Calculations on the C–W complex (CO–WHf) in HfZrO$_4$ (HZO) [Pc, #7] (polar orthorhombic phase, Hf and Zr in alternate (001) planes, charge +1, spin 1/2, on the O site with 2 Hf and 1 Zr at a mean 2.11 Å, about C1 symmetry, nucleus: W with 1 C at 1.85 Å and 6 O at 1.99 to 2.28 Å, part of the defect, 1.85 Å from the atom with the most spin) with PBEsol on HSE06 geometries (remark: this charge is never the stable one) yield a local spin population from Voronoi analysis of 0.167 electrons. With harmonic transition-state theory on RPBE//rev-vdW-DF2, we obtain for the reaction Ru(cymene)(tmm)* + O* → Ru(cyclo[C(C(CH3)2)CHCHC(CH3)CHCH])(tmm)* + OH* on Ru(0001) (cymene: p-cymene, tmm: trimethylenemethane) (remark: an adsorbate's ring lies on the surface, and has nearly left its metal; only an estimate, as no saddle converged) a lg(k$_{rev}$/s⁻¹) at 300 °C, site-normalised, unit coverages of -14.2.